| formula | space group | case | method | remark | result | experiment |
|---|---|---|---|---|---|---|
| cubic LiCa₄B₃N₆ | #229 | - | hybrid DFT (HSE06) | - | computed E_g (direct) 4.20 eV | - |
| rocksalt ZrB(211) surface | #225 | - | DFT (r2SCAN) | - | vacuum work function 3.66 eV | ZrB (Fm-3m): work function = 4.48 eV (Richardson work function, thermionic emission) |
| monoclinic K₂Cu₂ThS₄ | #12 | - | DFT (r2SCAN) | - | clamped-ion permittivity ε_∞ computed with the r2SCAN functional 5.34 | - |
| cubic K₃NbTe₄ | #217 | - | r2SCAN+rVV10 | - | heat of formation -0.94 eV per atom | - |
| tetragonal BeCdSi₂As₄ | #82 | Ag_Cd | the study of a defect (r2SCAN, against HSE06's band edges) | - | ΔE_f of the defect at midgap under optimal growth conditions for its formation 0.31 eV | - |
| ZnGaAsS | Pmn21 | - | DFT (r2SCAN) | - | V/N 21.2 Å³ per atom | - |
| orthorhombic PtSiS | #29 | - | hybrid DFT (HSE06) | - | V/N 16.1 Å³ per atom | - |
| monoclinic LaSc₇In₈Se₁₆ | #12 | - | DFT (r2SCAN) | - | net spin moment 0.00 μB per atom | - |
| tetragonal Re₂Al | #139 | - | RPBE | on (110) | RPBE electric double-layer capacitance 15.6 μF/cm²; E_pzc from RPBE -0.17 V | - |
| Ir2ZrSi | Pnma | - | DFT (r2SCAN) | - | heat of formation -1.00 eV per atom | - |
| tetragonal AgCd₈Zn₂₃Te₃₂ | #111 | - | r2SCAN+rVV10 | - | computed VBM–CBM gap 0.00 eV | - |
| orthorhombic CuSi | #71 | - | DFT (PBEsol) | - | volumetric mass density 5.56 g/cm3; energy above the convex hull of competing phases 78 meV atom⁻¹; D(E_F) 0.25 per eV per atom | - |